When Pt12AgZn3 (P4/mmm) is calculated with r2SCAN, the computed band gap is 0.00 eV.